Simulation summary

Formula	Symmetry	Case	Method	Calculated band gap [eV]
SnSiO4	P21	+1.5% uniaxial strain along [001]	DFT-PBE	2.96